DFT results

compound  symmetry  system  method  remark  result
an isolated pair of neutral Si and Zn atoms  -  lowest electronic state found, relative to the separate atoms  scalar-relativistic MP2  not checked against measurements  interaction energy at a separation of 0.2 Å 8020.4 eV; interaction energy at a separation of 0.25 Å 5039.6 eV; interaction energy at a separation of 0.3 Å 3294.9 eV; interaction energy at a separation of 0.35 Å 2226.9 eV; interaction energy at a separation of 0.4 Å 1546.9 eV; interaction energy at a separation of 0.45 Å 1108.8 eV
the gas-phase dissociative ionization e⁻ + SiMe3(iPr) → SiMe3⁺ + iPr + 2 e⁻  -  -  PBE0-D3(BJ)//ωB97X-D3(BJ)  not checked against measurements  minimum energy thermochemically required for the reaction at 0 K 9.63 eV
α-cristobalite SiO2(101) with 4.9 single silanols per nm²  -  reaction O-H* + Sb(OEt)3 → O-Sb(OEt)2* + EtOH (first ligand exchange), 1.63 nm² cell  RPBE//r2SCAN+rVV10  not checked against measurements  E_ads before reaction (negative = bound) 0.03 eV; reaction energy ΔE, separated reactants → separated products -0.13 eV; reaction energy at the most stable site found, from separated reactants to separated products -0.19 eV; energy of the adsorbed products relative to the separated reactants, before desorption -0.17 eV; desorption energy of the volatile product 0.04 eV
amorphous indium gallium zinc oxide with an atomic ratio of In:Ga:Zn = 5:1:6  -  Zn atom (bonded to 5 O at 2.00 to 2.14 Å), undefected host, quenched structure no. 4  r2SCAN with semicore states  such values missed their lab check; a learned potential made the glass  ⁶⁷Zn quadrupolar coupling constant C_Q -11.2 MHz
O_Ir substitutional defect in the outermost plane of the stepped Ir(211) facet  -  oxygen relaxes away from the ideal site  rev-vdW-DF2  -  perpendicular height of oxygen measured from the outermost atoms of the clean surface 0.95 Å; off-centre displacement of the oxygen atom 2.15 Å; nearest O–Ir separation 1.90 Å; atoms-in-molecules (AIM) charge of oxygen -0.70 e; maximum host-atom displacement 0.12 Å
monoclinic (P21/c) HfO2 with Y on 12.5% of the cation sites and compensating vacancies on 3.12% of the O sites  -  stress-free, one quasi-random Hf28Y4O62 cell  PBEsol  -  min(a_pc, b_pc, c_pc) 5.146 Å; intermediate-length cell edge in the pseudocubic setting 5.193 Å; longest pseudocubic axis 5.300 Å
Al(CH3)2Cl2(ads) → Al(CH3)2Cl(ads) + Cl(ads) on Al-terminated Al3Ta(110)  -  -  harmonic transition-state theory on RPBE//rev-vdW-DF2  an earlier saddle may be higher  log10 of the rate constant of the forward reaction in s⁻¹ at 200 °C 5.3; log10 of the rate constant of the forward reaction in s⁻¹ at 300 °C 6.6; log10 of the rate constant of the forward reaction in s⁻¹ at 400 °C 7.6; log₁₀(k_−1/s⁻¹), reverse step, per site with θ = 1 for each reacting adsorbate, T = 300 °C 7.2
HfO2  P42/nmc  interstitial Mo  r²SCAN  this charge state isn't settled  closest molybdenum–oxygen distance, charge state +6 1.84 Å; closest molybdenum–oxygen distance, charge state +5 2.00 Å; closest molybdenum–oxygen distance, charge state +4 2.09 Å; closest molybdenum–oxygen distance, charge state +3 2.10 Å; closest molybdenum–oxygen distance, charge state +2 2.12 Å; closest molybdenum–oxygen distance, charge state +1 2.13 Å
the bcc Mo(110) / 11 atomic planes of Ta-terminated rock-salt TaN(111) / bcc Mo(110) junction  -  listed from the bottom up, matched at 6:5:6 surface cells, strained by up to 0.9%, each crystal's close-packed rows turned from the last one's by 19° then 19°  RPBE  the same calculation in r2SCAN missed its lab check; an idealized interface  adhesion strength as work of adhesion, TaN to overlying Mo 4.58 J/m2
SiH(CH3)2* → Si(CH3)2* + H* on W(110)  -  -  r2SCAN+rVV10//rev-vdW-DF2  not checked against measurements  reaction energy for separately adsorbed reactants and products -0.25 eV
amorphous SiBCN with 8% H (modelled as Si28B24N54C8H10)  -  reaction Si-C + H2O → Si-OH + H-C of one molecule with one Si-C bond, at one 1.9 Å bond picked as typical, with the attacked Si bonded to 2 N and 2 C, and the leaving C to 2 B and 2 Si at angles of 95°, 115° and 130° to the bond  rev-vdW-DF2 on r2SCAN+rVV10 geometries  barely checked against measurements; the glass is a bond-switching model; other bonds change too; this glass's gap and easiest reactions may be those of defects; probably about 0.2 eV too low, to judge by coupled cluster on molecules; the attacked bond doesn't fully break  reaction barrier measured from the free molecule and the empty glass 2.17 eV; activation energy relative to the molecule's lowest-energy state next to the bond 2.34 eV
reaction Cu(hfac)2* → Cu(hfac)* + hfac* on Al-terminated θ-CuAl2(001)  -  hfac: hexafluoroacetylacetonate  RPBE//rev-vdW-DF2  it probably has a faster way to split  activation energy from the adsorbed reactant 0.29 eV; TS energy vs. gas-phase reactant -2.99 eV
InP  -  P-site vacancy (VP), charge +1, atom: P with 4 In at 2.52 to 2.59 Å, 4.2 Å from the defect  PBEsol ΔSCF on r2SCAN geometries  such values missed their lab check, which had only other elements; one k-point can split like atoms by about 0.3 eV  change in phosphorus 2p binding energy from its perfect-crystal value 0.33 eV
bare amorphous Al2O3  -  ligand transfer O* + NbF5 → O-NbF4* + F*, which hands F to a top Al atom (originally bonded to 3 O), 1.11 nm² cell  ωB97M-V//r2SCAN+rVV10  not checked against measurements; a higher saddle may lie on the way; a ligand has nearly transferred in the adsorbed state; one patch of a glass that a learned potential made; other bonds change too  intrinsic barrier from the adsorbed state 0.45 eV; overall activation barrier (maximum energy increase from any state to a subsequent one) 0.45 eV
the gas-phase protolysis SiH3N(CH3)2 + HI → SiH3I + HN(CH3)2  -  -  ωB97X-D3(BJ)  -  entropy of the singlet transition state for step 2 of 2 relative to the separated reactants at 298 K and 1 bar -157.8 J/(mol K); zero-point energy contribution to the transition-state enthalpy relative to the separated reactants (singlet pathway, step 2 of 2) 25.0 kJ mol⁻¹
a vacancy of O at the 180° domain wall on (100) in polar orthorhombic (Pca21) ZrO2  -  with the tetragonal pattern kept and the polar layers in register, charge 0, defect at (0.25, 0.75, 0.25) of the non-polar parent's cell, 3-fold O site, one defect per 51 Å² of wall, wall moving with oxygen staying in its cation tetrahedron  r2SCAN+rVV10  not checked against measurements; the wall slides freely from some places; the fixed cell favours places midway through a step; depends on the cell's width  E_a for domain-wall motion past the defect (overall, easy direction) 0.353 eV; overall energy barrier for the domain wall to pass the defect, harder direction 0.368 eV